Computed values

Task: estimate the HSE06 at r2SCAN's lattice result for a B substitutional (BSi) in Si (charge -1, Td symmetry, local vibrational mode: the only one, 3-fold degenerate).
Answer: vibrational wavenumber in the harmonic approximation using a cell with 64 sites and a single k point 629 cm⁻¹

Task: estimate the PBEsol at r2SCAN's lattice result for the C-Cu pair (C_Si–Cu_i) in low quartz (SiO2) (charge +1, C2 symmetry, local vibrational mode: the 3rd highest of 4, in a phonon gap) (remark: its lab check passed, but had no case like this; the structure may be metastable in r2SCAN).
Answer: harmonic frequency 916 cm⁻¹

Q: What does r2SCAN+rVV10 give for a gain peak (mostly the umbrella of CH3 bonded to Si) in the infrared difference spectrum (after less before, reacting groups only, field normal to the surface, 20 cm-1 line width) of the step Ge-H* + SiMe3(NMe2) → Ge-SiMe3* + HNMe2 on Ge(100)-(2×1), with one H on each dimer atom (1.3 nm² cell) (remark: the product may have lower forms)?
A: The harmonic vibrational frequency is 1258 cm⁻¹.

Task: estimate the DFT (PBEsol) result for the band of the Si-C stretch of CH3 bonded to Si (mixed with the rock of CH3 bonded to Si; bend of NH bonded to two Si; one mode per cell) at the reacting site after the step N-H* + SiMe3Cl → N-SiMe3* + HCl on β-Si3N4(0001) with 6.0 NH2 and 6.0 NH per nm² (1.5 nm² cell) (remark: such values missed their lab check in r2SCAN+rVV10; the product may have lower forms; less sure, as it couples to atoms that were held).
Answer: harmonic vibrational frequency 685 cm⁻¹